Computed values

| Crystal | Space group | Case | Functional | Remark | Surface energy γ [J/m^2] |
|---|---|---|---|---|---|
| Ti-Mo-Au compound Ti2MoAu | Fm-3m, no. 225 | (110) slab, 4.5 Å slab | DFT-r2SCAN | - | 2.0 |
| tantalum manganese germanide (TaMn2Ge) | Fm-3m, no. 225 | (110) slab, 4.2 Å slab | CHGNet 0.3.0 (machine-learned potential) | - | 1.1 |
| Mg2GeO4 | Pbam | (010) surface, 9.0 Å film | MACE-MPA-0+D3(BJ) (machine-learned potential) | - | 1.6 |
| Sc-Zn-Sn compound Sc6Zn5Sn | Cmmm, no. 65 | (010) slab, 21.3 Å slab | DFT-r2SCAN | - | 1.5 |
| TaMn | Pm-3m | (110) surface, 12.8 Å film | optPBE-vdW | doubtful: it includes the strain energy of another functional's geometry | 3.0 |
| SrNi2Ga2 | Fddd | (001) surface, 9.4 Å film | DFT-HSE06 | doubtful: it includes the strain energy of another functional's geometry | 1.3 |
| cadmium tin telluride (CdSn4Te5) | I4/mmm, no. 139 | (100) slab, 8.8 Å slab | DFT-PBEsol | - | 0.3 |
| Ti-Cr-Rh compound Ti2CrRh | P4/mmm, no. 123 | (110) slab, 6.4 Å slab | r²SCAN+rVV10 | - | 2.4 |
| Ru-Co-Ni-Al compound RuCo2Ni3Al6 | P2/m, no. 10 | (100) slab, 12.1 Å slab | DFT-r2SCAN | doubtful | 2.1 |
| indium aluminum nitride (In4AlN5) | Cm, no. 8 | (010) slab, 6.9 Å slab | DFT-HSE06 | - | 1.5 |
| (110)-oriented beta-barium hexafluorozirconate surface | - | 9.5 Å slab | MACE-MPA-0+D3(BJ) (machine-learned potential) | - | 0.5 |
| chrome carbide (Cr3C2) | R-3c, no. 167 | (0001) slab, 6.8 Å slab | MACE-MPA-0 (machine-learned potential) | - | 3.1 |
| Mg-Sc-Sn compound Mg2ScSn3 | Cmmm, no. 65 | (100) slab, 4.5 Å slab | DFT-PBEsol | - | 0.8 |
| (0001)-oriented alpha-hafnium surface | - | 12.5 Å slab | DFT-PBEsol | - | 1.9 |
| tantalum nickel arsenide (TaNi7As2) | I4/mmm, no. 139 | (100) slab, 7.3 Å slab | SOGGA | doubtful: it includes the strain energy of another functional's geometry | 2.0 |
| potassium rhenium hydride (K3ReH6) | Fm-3m, no. 225 | (110) slab, 9.0 Å slab | DFT-PBEsol | - | 0.4 |
| Ti-W compound Ti3W4 | Fmm2, no. 42 | (100) slab, 7.9 Å slab | DFT-PBEsol | - | 3.1 |
| Mg-Hf-Sn compound MgHfSn2 | R-3m, no. 166 | (10-10) slab, 5.7 Å slab | DFT-HSE06 | doubtful: it includes the strain energy of another functional's geometry | 0.9 |
| Ti-Co-Al compound Ti4CoAl3 | Cm, no. 8 | (010) slab, 4.5 Å slab | DFT-r2SCAN | - | 1.8 |
| W-Rh compound WRh2 | I4_1/amd, no. 141 | (001) slab, 11.5 Å slab | DFT-HSE06 | doubtful: it includes the strain energy of another functional's geometry | 3.5 |
| Sc-Zr-Ni compound ScZr2Ni2 | P4/mbm, no. 127 | (101) slab, 10.4 Å slab | DFT-PBEsol | - | 1.9 |
| barium metaniobate (BaNb2O6) | C2/m, no. 12 | (010) slab, 7.8 Å slab | HISS | doubtful: it includes the strain energy of another functional's geometry | 0.7 |
| strontium zinc oxide (SrZnO2) | P3_121, no. 152 | (10-10) slab, 6.5 Å slab | DFT-r2SCAN | - | 1.1 |
| CoPdNi2 | I-4m2 | (100) surface, 5.4 Å film | DFT-PBEsol | - | 2.5 |
| Cr-Pt compound CrPt5 | Cmmm, no. 65 | (010) slab, 17.5 Å slab | MS-PBEl | doubtful: it includes the strain energy of another functional's geometry | 1.9 |
| Mg-V-Ir compound MgV2Ir3 | P4/mmm, no. 123 | (110) slab, 9.9 Å slab | DFT-HSE06 | doubtful: it includes the strain energy of another functional's geometry | 2.5 |
| W-Pd compound WPd4 | I4/m, no. 87 | (001) slab, 5.7 Å slab | PET-OMat-S (machine-learned potential) | - | 2.0 |
| Ta-W-Mo compound Ta6WMo5 | Immm, no. 71 | (001) slab, 20.3 Å slab | r²SCAN+SOC | doubtful: it includes the strain energy of another functional's geometry | 2.9 |
| Co-Ga-Al compound Co2GaAl | Fm-3m, no. 225 | (110) slab, 8.0 Å slab | DFT-HSE06 | doubtful: it includes the strain energy of another functional's geometry | 2.2 |
| Ta2Ni3 | P4/nmm | (100) surface, 7.8 Å film | BLYP | doubtful: it includes the strain energy of another functional's geometry | 2.5 |
| Hf-V-Ga compound HfV2Ga4 | I4/mmm, no. 139 | (101) slab, 12.0 Å slab | r²SCAN+D3(BJ)-ATM+SOC | doubtful: it includes the strain energy of another functional's geometry | 1.8 |
| Ca3Ir2Ge4 | C2/m | (010) surface, 8.6 Å film | r²SCAN+SOC | doubtful: it includes the strain energy of another functional's geometry | 1.0 |